Simulation summary

* melt-quenched amorphous Al₁₇.₄Hf₁₂Ti₆.₉O₆₃.₈: r²SCAN+rVV10 (remark: a learned potential made the glass) Cahill–Pohl κ_min at 300 K 1.1 W/(m K), κ_min (Cahill-Pohl, high-T limit) 1.3 W/(m K), compressional wave velocity 5.93 km/s, transverse speed of sound 3.15 km/s